Simulation summary

S_i migration in hexagonal La2O3 [P-3m1, #164] (path: the lowest for long-range travel within one plane, charge +2) was studied in DFT-HSE06 (remark: a rival form or path lies close; not checked against measurements), where its lowest principal value of the elastic dipole difference, saddle point minus orientation-averaged ground state (positive = expansive) equals -7.7 eV, its middle principal value of the elastic dipole difference between the transition state and the orientational average of the ground state, positive for expansion equals 3.9 eV and its largest principal value of the saddle-point elastic dipole tensor relative to the orientationally averaged ground-state dipole tensor (positive for lattice expansion) equals 21.6 eV.
one hydrogen atom on free-standing monolayer hexagonal BN with a four-atom pore made by removing one B and its three neighbours (atom at the site where it lands) was studied in r²SCAN+rVV10, where its guest harmonic frequency ω (highest mode, sheet held rigid) equals 2338 cm⁻¹, its 2nd highest guest harmonic frequency in the rigid-sheet approximation equals 1025 cm⁻¹ and its 3rd largest harmonic wavenumber from the guest-only partial Hessian (sheet fixed) equals 653 cm⁻¹.
polar orthorhombic ZrO2 (space group Pca2_1) with 6.25% of the cations replaced by La and 3.12% of the anions replaced by Cl (zero stress, single Zr30La2O62Cl2 SQS, single domain, axis 1 ∥ long axis, axis 3 ∥ P (fluorite reference)) was studied in r²SCAN+rVV10 (remark: not checked against measurements), where its e33 equals -1.88 C m⁻², its e31 equals -1.76 C m⁻², its e32 equals -1.92 C m⁻², its e15 equals -0.25 C m⁻² and its e24 equals 0.64 C m⁻².
Within PBEsol on HSE06 geometries, the (Ti_Hf–Ga_Hf) defect complex in hafnium zirconium oxide HfZrO4 [Pc, #7] (polar orthorhombic phase, Hf and Zr in alternate (001) planes, charge 0, spin 1/2, about C1 symmetry, nucleus: Zr with 7 O at 2.03 to 2.25 Å, 2.18 Å from the atom with the most spin) (remark: a lower, rearranged state exists) is found to have a Voronoi atomic spin population ρ of -0.004 electrons.
the Si2H6(a) + Br(a) → SiH3SiH2(a) + HBr(a) step on the Si termination of HfSi(210) (axis lengths b < c < a) was studied in RPBE//rev-vdW-DF2 (remark: not checked against measurements; an adsorbate has partly split), where its reaction energy for separately adsorbed reactants and products equals 1.24 eV.
gaseous Hdmap (name: 1-dimethylamino-2-propanol) was studied in G0W0@ωB97X-D3(BJ)//ωB97X-D3(BJ), where its binding energy of occupied level 13, counted from the highest, with levels of like energy grouped equals 17.2 eV and its binding energy of occupied level 14, counted from the highest, with levels of like energy grouped equals 19.3 eV.
α-In2Se3-prototype monolayer AlGaS2Se (top to bottom S-Ga-Se-Al-S) (vs. polar structure (tetrahedral metal below), AbCaB phase with octahedral metals and centred middle anion, lattice fixed to that of the polar structure) was studied in DFT-PBEsol (remark: not checked against measurements), where its energy relative to the polar phase equals -106.39 meV per 5-atom cell.
The (Ga_Ge–Al_Ge) defect complex in rutile GeO2 [P42/mnm, #136] (ground-state configuration in each charge state) was studied in DFT-HSE06 (remark: the supercell may bias an open shell's anisotropy; not checked against measurements), where its CTL (0/-1) referenced to the valence band edge, cell volume changed hydrostatically by -1.5% equals 0.218 eV, its CTL (0/-1) referenced to the valence band edge, cell volume changed hydrostatically by +1.5% equals 0.256 eV, its (0/-1) charge transition level above the VBM at -2% biaxial strain in the (001) plane equals 0.219 eV, its (0/-1) charge transition level above the VBM at +2% biaxial strain in the (001) plane equals 0.266 eV, its (0/-1) charge transition level above the VBM at -1% strain under uniaxial stress along [100] equals 0.241 eV and its (0/-1) charge transition level above the VBM at +1% strain under uniaxial stress along [100] equals 0.247 eV.
Within DFT-HSE06, Sr on Hf's site next to Ta on Hf's site in monoclinic HfO2 [P21/c] (in its lowest form at each charge) (remark: not checked against measurements) is found to have a trace of the relaxation volume tensor for q = -1, E_F at the VBM of 9.6 Å³, a relaxation volume in charge state -1 with the Fermi level at the conduction band minimum of 9.6 Å³, a gradient of formation energy against tensile biaxial strain, (001) plane, charge -1, p-type limit (E_F at VBM) of -218 meV/% and a first derivative of the defect formation energy with respect to tensile strain, [100] uniaxial stress, q = -1, Fermi level pinned at the top of the valence band of -104 meV/%.
the reaction 3 Ni(EtCp)2(g) + 11/2 AlCl3(g) → Ni3Al(s) + 9/2 AlCl(g) + 21 C2H2(g) + 12 HCl(g) was studied in r²SCAN+rVV10//rev-vdW-DF2 (remark: this method missed its lab check, putting depositions too far uphill), where its reaction energy (electronic) equals 72.19 eV, its reaction free energy at 200 °C with each gas at 1 bar equals 47.45 eV, its reaction free energy at 300 °C with each gas at 1 bar equals 42.98 eV and its reaction free energy at 400 °C with each gas at 1 bar equals 38.48 eV.
CF3C(O)O(ads) on Rh(100) was studied in optB88-vdW//rev-vdW-DF2 (remark: the same calculation in rev-vdW-DF2 missed its lab check), where its ΔE_form (ref. H2O(g), CH4(g), HF(g), H2(g)) equals 3.40 eV.
Within PBEsol + Kubo-Greenwood, W randomly substituted for Ru in Ru [P63/mmc, #194] (12.0 defects per 100 lattice sites, static lattice, directionally averaged) is found to have a ρ_0 of 18.5 uOhm cm and a residual resistivity per unit defect concentration of 1.5 μΩ cm per % of sites.
Within r²SCAN on HSE06 geometries, the (Si_B–C_B) defect complex in hexagonal BN (at the measured lattice, charge +1, spin 1/2, about C1 symmetry, nucleus: Si with 3 N at 1.68 to 1.74 Å, part of the defect and with the most spin) is found to have a Voronoi atomic spin population ρ of 0.570 electrons.
the reaction CN* → C* + N* on Ir(111) precovered with 5.8 N per nm² (1.03 nm² cell) was studied in rev-vdW-DF2 (remark: not checked against measurements), where its reaction energy for separately adsorbed reactants and products equals 1.16 eV.
antipolar orthorhombic (Pbca) HfO2 with Gd on 6.25% of the cation sites and compensating vacancies on 1.56% of the O sites (clamped to the polar phase's (001) plane at -2% biaxial strain, in its own lowest orientation, one quasi-random Hf30Gd2O63 cell) was studied in HSE06 on r²SCAN+rVV10 geometries (remark: not checked against measurements; 4f levels left out), where its ΔE_HOMO relative to the polar Pca2_1 film, aligned at the anions equals -0.14 eV and its E_CBM − E_CBM(polar Pca21 film), aligned at the anions equals 0.50 eV.
Within rev-vdW-DF2, the surface reaction SiHCl3(ad) → SiCl3(ad) + H(ad) on the Si termination of tetragonal WSi2(112) in the presence of preadsorbed Si (14.5 atoms per nm²) (cell cross-section 1.24 nm^2) (remark: the search may have missed a lower arrangement of the layer) is found to have a Si-H bond length in the transition state (breaking bond) of 1.53 Å, a magnitude of the TS imaginary frequency with the slab atoms held fixed of 121 cm⁻¹, a Q_ads^TS (Bader, net) of -0.23 e and a ZPVE correction to the forward barrier height of -0.05 eV.
Within RPBE on rescaled r²SCAN geometries, a free-standing 2.43 nm thick (010) film of HfSi2 [Cmcm] (16 atomic layers, both faces Si-terminated and cut 2.10 Å above the next Hf layer) (remark: this method missed its lab check on elements' work functions) is found to have a work function of 5.14 eV.
vanadium on In's site in free-standing monolayer InSe was studied in rev-vdW-DF2 (remark: such values missed their lab check), where its (+/0) charge transition level above the VBM equals 0.22 eV, its (+/0) charge transition level below the CBM equals 1.24 eV, its position of the +1/0 defect transition level relative to E_vac equals -5.94 eV, its (0/-) charge transition level above the VBM equals 1.75 eV, its (0/-) charge transition level below the CBM equals -0.29 eV and its position of the 0/-1 defect transition level relative to E_vac equals -4.41 eV.
Within DFT-r2SCAN, the strontium fluoride SrF2 [Fm-3m, #225] (fluorite, sheared on the (111) plane in the [11-2] direction, all other stresses relaxed to zero) (remark: past the first instability in r2SCAN) is found to have a length of the most stretched Sr–F bond at 24.5% shear strain of 2.699 Å, a length of the most stretched Sr–F bond at 28% shear strain of 2.746 Å, a length of the most stretched Sr–F bond at 31.5% shear strain of 2.835 Å, a length of the most stretched Sr–F bond at 32.4% shear strain of 2.864 Å, a length of the most stretched Sr–F bond at 33.2% shear strain of 2.918 Å and a length of the most stretched Sr–F bond at 35% shear strain of 3.028 Å.
An O atom (bonded to 2 In and 2 Zn; 3.13 Å from the defect) at an O vacancy (charge +2; the missing O was bonded to 2 In and 2 Zn; nearest metals Zn at 1.8 Å, In at 2.6 Å, Zn at 2.6 Å, In at 2.7 Å and In at 3.4 Å) in non-crystalline In–Ga–Zn oxide with [In]:[Ga]:[Zn] = 2:1:3 was studied in DFT-r2SCAN (remark: not checked against measurements; a learned potential made the glass; includes a lasting rearrangement of the glass; without the cell's charged background, about 0.2 eV higher per unit of positive charge; with the core hole its sign may differ), where its O 1s BE shift (initial state only) vs. mean O BE of the defect-free film equals -0.04 eV and its initial-state O 1s core-level binding energy shift relative to the same atom in the defect-free structure equals 0.18 eV.
the reaction AlH3(N(CH3)3)* → AlH2(N(CH3)3)* + H* on Al-terminated γ-TiAl(110) precovered with 8.8 Cl per nm² (1.37 nm² cell) was studied in r²SCAN+rVV10//rev-vdW-DF2 (remark: the same calculation in rev-vdW-DF2 missed its lab check on clean surfaces' barriers; the surface itself rearranges; the layer rearranges into a lower form than its reference; an adsorbed state may be short-lived; it may split as it lands; the layer has a lower arrangement that the search missed; counts from the reactant's rearranged layer; the search may have missed a lower arrangement of the layer; may include a further rebuilding of the surface; the layer is metastable; no saddle, as the path falls straight to the products; the slab's lower magnetic state isn't used), where its activation energy along the proposed path, from the adsorbed reactant equals 0.21 eV.
Within r²SCAN molecular dynamics, the recoil ejection of ZnCl2 from the surface of a-InGaZnO4 with OH (reconstructed) + 6.9 HCl nm⁻² (2.843 eV of recoil energy imparted along the outward normal to the entire ZnCl2 moiety, attached via 2 Zn–Cl bonds with its Zn lying 2.13 Å beneath the topmost atom, 1.16 nm² simulation cell, 0 K, single run) (remark: may be off, as the trajectory didn't conserve energy well; a learned potential made the glass) is found to have an outward z-displacement of ZnCl2 at time 26.8 fs of 0.520 Å, an outward z-displacement of ZnCl2 at time 55.3 fs of 1.01 Å, an outward z-displacement of ZnCl2 at time 92.8 fs of 1.51 Å, an outward z-displacement of ZnCl2 at time 140.8 fs of 2.01 Å, an outward z-displacement of ZnCl2 at time 202.3 fs of 2.51 Å and an outward z-displacement of ZnCl2 at time 271.3 fs of 3.01 Å.
Within binary-encounter-Bethe (BEB) theory on G0W0 levels//ωB97X-D3(BJ), gaseous Y(SMe)3 (name: tris(methanethiolato)yttrium) (remark: not checked against measurements) is found to have a total EI cross section (70 eV) of 27.1 Å², a total EI cross section (100 eV) of 25.4 Å², a total EI cross section (200 eV) of 19.2 Å², a total EI cross section (500 eV) of 10.8 Å² and a total EI cross section (1000 eV) of 6.46 Å².
Within DFT-r2SCAN, 3C-SiC (F-43m) with Mg on 6.25% of the C sites (3.0×10²¹ cm⁻³) (periodic array of neutral dopants, at the undoped r2SCAN lattice, site symmetry 3m, no spin-orbit coupling) (remark: not checked against measurements; another form is close in energy, and other methods may prefer it; other states lie between the host-like edges) is found to have a computed HOMO–LUMO gap of the doped supercell over the sampled k-points of 0.269 eV.